Q: What does DD-RSH-CAM give for O_i in ordered In0.125Al0.875N (#8) (chemically ordered alloy) (remark: a lower state may be missing; a charge may not be stable; this method missed its lab check)?
A: The maximum stable charge state, q_max is 2 e.

Q: What does HISS give for V_O with 2 added H near the a-Al2O3/a-InGaZnO4 interface (1.2 Å deep in a-Al2O3, measured from interface 1) (remark: one site in one model; the passivant doesn't stay bonded at the defect; includes a wider rearrangement of the stack; an unsure charge correction; its depth differs with its charge; the same calculation in HSE06 missed its lab check)?
A: The thermodynamic charge-state transition energy (+4/+2) measured from the valence band top of amorphous InGaZnO4 is 3.24 eV.

Q: What does rev-vdW-DF2 + harmonic transition-state theory give for outward diffusion of H at the Ru/Si-terminated CsCl-type RuSi(110) surface (1.4 H atoms per nm², from the lowest-energy site 2.15–4.3 Å below the surface to the lowest-energy site up to 2.15 Å below it, without tunneling) (remark: not checked against measurements)?
A: The base-10 logarithm of the rate constant in s⁻¹ at 200 °C is 11.6, the base-10 logarithm of the rate constant in s⁻¹ at 300 °C is 11.9 and the base-10 logarithm of the rate constant in s⁻¹ at 400 °C is 12.1.

Task: estimate the transition-state theory on HSE06-D3(BJ)//r2SCAN+rVV10 result for the reaction Hf(MeCp)2Me(OMe) → Hf(MeCp)2(OMe)* + Me* (opening one of the surface's Si-O bonds; Hf(MeCp)2Me(OMe) = methoxo(methyl)bis(methylcyclopentadienyl)hafnium) on amorphous SiO2 with 4.1 Si-CH3 per nm² (1.45 nm² cell, gas at 10 Pa) (remark: r2SCAN+rVV10 missed its lab check on sticking probabilities; a lower path may exist; may include the release of crowding strain; one patch of a glass that a learned potential made; the slab may have a lower form).
Answer: log10(net TOF / s⁻¹) at 150 °C, without competing reactions -19.9, log10(net TOF / s⁻¹) at 250 °C, without competing reactions -16.9, log10(net TOF / s⁻¹) at 350 °C, without competing reactions -14.8 and log10(net TOF / s⁻¹) at 450 °C, without competing reactions -13.3

Q: What does optB88-vdW on rev-vdW-DF2 geometries give for an ordered monolayer of the thiol C8H18S (R-SH → RS* + ½ H2, R = octyl) on pristine (111) facet of Ag (remark: this kind of calculation missed its lab check; without the metal adatoms that real thiolates bind)?
A: The packing density with the lowest energy per molecule among 3.97, 4.63 and 5.56 is 4.63 molecules/nm².

Task: estimate the HSE06 on r2SCAN geometries result for an O atom (bonded to 1 In and 3 Zn; 3.07 Å from the defect) at an O vacancy holding one H (charge +1; as H on metal; the missing O was bonded to 1 In and 3 Zn; nearest metals Zn at 1.8 Å, In at 2.1 Å, Zn at 2.3 Å, Zn at 2.5 Å and Zn at 3.6 Å) in non-crystalline In–Ga–Zn oxide with [In]:[Ga]:[Zn] = 1:1:2 (remark: such values missed their lab check; a learned potential made the glass).
Answer: ¹⁷O QCC (C_Q) 1.82 MHz

Task: estimate the DLPNO-CCSD(T)/CBS//B3LYP-D4 plus ωB97M-V/SMD solvation result for the Si(NH2)3-NH2 + 2 HF reaction in water (Si–N cleavage, silicon nitride cluster model) (associative reaction path, 1 M etchant as a preformed complex, 3 added explicit waters) (remark: this method missed its lab check).
Answer: product-complex free energy at 25 °C, referenced to the free reactants -117.9 kJ mol⁻¹

Task: estimate the r2SCAN result for bulk InAs (F-43m) in which 3.12% of the arsenic sites are occupied by sulfur (impurity density 5.6×10²⁰ cm⁻³) (periodically repeated neutral impurity, at the pure host's r2SCAN+rVV10 lattice constants, SOC not included) (remark: the same calculation in HSE06 missed its lab check).
Answer: theoretical Eg(charged) − Eg(neutral) for the undoped host with as many extra electrons in jellium -0.008 eV

Q: What does rev-vdW-DF2 give for interstitial N in the subsurface of Si-terminated tetragonal MoSi2(112) (least tightly bound of 4 adsorbed N per cell (4.8 per nm²), incorporated at its most favorable site 2.15 to 4.3 Å into the slab, with the others kept on the surface)?
A: The wavenumber ν̃ of the lowest of three localised nitrogen vibrations in a static lattice is 442 cm-1, the N vib. freq. (fixed host, 2nd highest of 3 modes) is 595 cm-1 and the highest of the three vibrational frequencies of N (host atoms fixed) is 739 cm-1.

Q: What does RPBE give for the (As_N–V_N) defect complex in titanium nitride (most stable configuration on the diffusion path) (remark: a rival form or path lies close; not checked against measurements)?
A: The defect relaxation volume is 15.6 Å^3.

Task: estimate the PBE0-D3(BJ)//ωB97X-D3(BJ) result for the product adduct of the vapor-phase abstraction step WF6 + H → WF5 + HF (multiplicity: doublet) (remark: not checked against measurements; strong spin-orbit coupling is left out).
Answer: H_rel (298 K, separated reactants as zero) -101.6 kJ mol⁻¹

Q: What does r2SCAN+rVV10 give for the reaction MoOCl4 → MoOCl3* + Cl* at a full inhibitor layer of butanethiol (bound by BuSH → C4H9S* + ½ H2; 5.9 per nm²), less one molecule per cell, on clean (110) surface of molybdenum (supercell area of 1.54 nm²) (remark: not checked against measurements; an unconfirmed saddle; the inhibitors move aside, over an unknown barrier)?
A: The apparent activation energy relative to the separated reactants is -4.88 eV and the activation barrier relative to the adsorbed state is 0.14 eV.

Q: What does optB88-vdW//r2SCAN+rVV10 give for the reaction HfCl4 → HfCl4* (between the inhibitors) at a full inhibitor layer of butyl(dimethylamino)dimethylsilane (bound by SiMe2(nBu)(NMe2) → SiC8H20N* + ½ H2; 2.0 per nm²), less one molecule per cell, on clean (110) surface of tungsten (supercell area of 1.48 nm²) (remark: not checked against measurements)?
A: The reaction energy to the adsorbed products, relative to the separated reactants is -2.54 eV.

Q: What does r2SCAN+rVV10//PBE0-D3(BJ) give for the gas-phase reaction Zn(C2H5)(acac) → ZnH(acac) + C2H4 (acac: acetylacetonate) (remark: the same calculation in ωB97M-V missed its lab check)?
A: The reaction enthalpy at 298 K is 103.7 kJ mol⁻¹.

Task: estimate the PBEsol on r2SCAN+rVV10 geometries result for anatase TiO2 with 1 Ce for Ti in 16 formula units (stress-free, space group C2, the ideal anatase cell's axes a ≤ b) (remark: this method missed its lab check).
Answer: a-axis high-frequency permittivity ε∞ 6.80, ion-clamped dielectric constant along b 6.80 and electronic (ion-clamped) permittivity along c 6.23

Q: What does r2SCAN give for a Ga atom (bonded to 4 O; 2.02 Å from the defect) at an O vacancy (charge +2; the missing O was bonded to 2 Ga and 1 Zn; nearest metals Ga at 1.8 Å, Ga at 2.0 Å, Zn at 2.3 Å, Zn at 3.0 Å and Zn at 3.7 Å) in low-density amorphous InGaZnO4 (5.24 g/cm³) (remark: such values missed their lab check; a learned potential made the glass; includes a lasting rearrangement of the glass)?
A: The C_Q (e²qQ/h) of ⁷¹Ga is 23.1 MHz and the EFG asymmetry parameter η is 0.77.

Q: What does DD-RSH-CAM give for Mo_i in rhombohedral yttrium oxyfluoride (remark: this charge state isn't settled)?
A: The distance between Mo and its nearest neighbor O in the +6 charge state is 1.88 Å, the distance between Mo and its nearest neighbor O in the +5 charge state is 1.86 Å, the distance between Mo and its nearest neighbor O in the +4 charge state is 2.03 Å, the distance between Mo and its nearest neighbor O in the +3 charge state is 2.17 Å, the distance between Mo and its nearest neighbor O in the +2 charge state is 2.23 Å and the distance between Mo and its nearest neighbor O in the +1 charge state is 2.24 Å.

Q: What does r2SCAN+rVV10 give for a substrate-free HfO2 film 6 cation layers thick, cut parallel to the (100) plane of the antipolar Pbca crystal (indexing cell: 10.0 × 5.2 × 5.0 Å, adsorbate: O (as peroxide), coverage per face: 1 O per 26 Å² cell) (remark: not checked against measurements; rough)?
A: The ΔE(S→T) is 3.8 eV.

Q: What does r2SCAN give for an In atom (bonded to 7 O; to 6 O without the defect; 2.64 Å from the defect) at interstitial H (charge -1; as a hydroxyl; nearest metals Ga at 2.4 Å, In at 2.6 Å, Zn at 2.7 Å, In at 2.7 Å and In at 2.9 Å) in amorphous In-Ga-Zn oxide (In:Ga:Zn = 3:1:2) (remark: such values missed their lab check, which had only other elements; a learned potential made the glass; metals trap two of the electrons, and in HSE06 such forms are almost never as stable as charge +1; includes a lasting rearrangement of the glass; the sign means little, as η is near 1)?
A: The nuclear quadrupole interaction constant C_Q(¹¹⁵In) is -267 MHz and the EFG asymmetry parameter η is 0.93.

Task: estimate the r2SCAN result for an O atom (bonded to 2 In and 1 Ga; 2.76 Å from the defect) at an O vacancy holding two H (charge +2; as one H on metal and a hydroxyl; the missing O was bonded to 3 In; nearest metals In at 1.8 Å, In at 2.3 Å, In at 2.3 Å, In at 3.2 Å and In at 3.6 Å) in non-crystalline In–Ga–Zn oxide with [In]:[Ga]:[Zn] = 10:1:1 (remark: such values missed their lab check; a learned potential made the glass).
Answer: ¹⁷O QCC (C_Q) 6.16 MHz and EFG asymmetry parameter η 0.21

Q: What does r2SCAN-D4/SMD//B3LYP-D4 give for the reaction of Si(NH2)3(OSiH3) with H2O in water to give Si(OH)(NH2)3 and SiH3(OH) (1 M in pure H2O, no dissociation, no explicit solvent waters) (remark: checked against only a few measurements)?
A: The Gibbs free energy of reaction at 25 °C is 6.6 kJ mol⁻¹.

Q: What does ωB97M-V//ωB97X-D3(BJ) give for a reaction intermediate on the gas-phase addition pathway from MoO2I2 and BH3 to MoH(O)(BH2O)I2 (singlet state, old and new bonds both present) (remark: not checked against measurements)?
A: The H_rel (298 K, separated reactants as zero) is -79.9 kJ mol⁻¹.

Task: estimate the ωB97M-V//ωB97X-D3(BJ) result for the electron-induced dipolar dissociation of gaseous GaHI2 into H⁻ and GaI2⁺ (remark: not checked against measurements).
Answer: thermochemical threshold at 0 K 9.69 eV

Task: estimate the PBEsol at r2SCAN's lattice result for the (N_O–V_In) defect complex in cubic indium oxide (charge +4, C1 symmetry, local vibrational mode: the 3rd highest of 6 found about its light atoms, mainly a stretch of O-N) (remark: its lab check passed, but had no case like this; further local modes may be missing).
Answer: ω_harm 1025 cm-1